Simulation summary

compound & space group & case & method & remark & result & experiment \\
\hline
tetragonal NiCu$_{2}$AgAuAl$_{2}$ & P4/nmm, tetragonal & (001) slab, spin-restricted & DFT (r2SCAN) & - & surface energy σ 1.02 J m-2 & - \\
orthorhombic HgBeF$_{4}$ & Pmn2$_{1}$, orthorhombic & - & DFT (r2SCAN) & - & atomic volume 12.3 Å³ per atom & - \\
monoclinic GeNb$_{2}$O$_{6}$ & Cc, monoclinic & - & hybrid DFT (HSE06) & - & computed direct band gap 2.76 eV; computed E$_{g}$^SOC 2.71 eV & - \\
orthorhombic HfSnS$_{3}$ & Pnma, orthorhombic & - & r2SCAN+rVV10 & - & volumetric mass density 5.90 g/cm^3; energy relative to the most stable decomposition products 89 meV/atom; cohesive energy per atom 5.09 eV per atom & density 5.578 g/cm³ (orthorhombic, calculated from X-ray cell) \\
orthorhombic Li$_{2}$Be$_{2}$O$_{3}$ & Cmc2$_{1}$, orthorhombic & - & DFT (r2SCAN) & - & ΔH$_{f}$ -2.45 eV per atom & - \\
tetragonal PbTiO3 & P4mm & - & r2SCAN+rVV10 & - & magnetic moment 0.00 μB/atom & - \\
cubic ZrNi$_{4}$Zn & F$\bar{4}$3m, cubic & (211) slab, spin-restricted & DFT (r2SCAN) & - & surface energy σ 2.27 J m-2 & - \\
InAlN2 & I-42d & N vacancy & a hydrogen-like model (on r2SCAN+rVV10's band mass) & a hydrogen-like estimate & donor level below the CBM (DD-RSH-CAM) 0.03 eV & - \\
tetragonal Zn$_{5}$S$_{3}$F$_{4}$ & P$\bar{4}$m2, tetragonal & - & DD-r2SCANH with spin-orbit coupling & - & difference between the lowest direct and fundamental band gaps (E$_{dir}$ − E$_{g}$) in DD-r2SCANH 0.00 eV & - \\
K3TlNbO3F3 & I4mm & - & r2SCAN+rVV10 & - & ΔH$_{f}$ -2.68 eV per atom & - \\
cubic magnesium oxide (MgO) & Fm$\bar{3}$m, cubic & - & hybrid DFT (HSE06) & - & computed E$_{gap}$ 6.61 eV & band gap 7.7 eV (rock salt) \\
rhombohedral nickel titanate (NiTiO$_{3}$) & R3c, rhombohedral & (01$\bar{1}$5) slab & r2SCAN+U & - & surface energy σ 1.59 J m-2 & - \\
monoclinic Bi$_{2}$TiO$_{5}$ & P2$_{1}$, monoclinic & - & DFT (r2SCAN) & - & atomic volume 13.8 Å³ per atom & - \\
SiS2 & Fdd2 & - & r2SCAN+rVV10, without spin-orbit coupling, at 300 K & - & m*$_{DOS}$,e 3.00 m_0; hole DOS mass 7.36 m_0 & - \\
monoclinic CuScTi$_{4}$O$_{10}$ & C2/m, monoclinic & - & r2SCAN+U & - & ΔH$_{f}$ -3.10 eV per atom & - \\
monoclinic VSbO$_{5}$ & C2/c, monoclinic & (110) slab & r2SCAN+rVV10 & - & surface energy σ 0.82 J m-2 & - \\